Calculated properties

When a Cl-on-C substitution in 4H-carborundum in No. 186 (4H polytype, charge 0, spin 1/2, on the hexagonal site of C, about Cs symmetry, nucleus: C with 4 Si at 1.88 to 1.89 Å, 4.38 Å from the atom with the most spin, mean of 2 alike) is calculated with PBEsol on HSE06 geometries, the A_iso(¹³C) is 20.9 MHz, the dipolar part of the ¹³C hyperfine interaction, (A∥ − A_iso)/2 is 1.49 MHz and the atomic spin population (Voronoi partitioning) is 0.016 electrons.